Within DFT (r2SCAN), Mn2AlIn3 (space group Fmmm) is found to have an average nearest-neighbor distance around In (CN = 10) of 3.009 Å.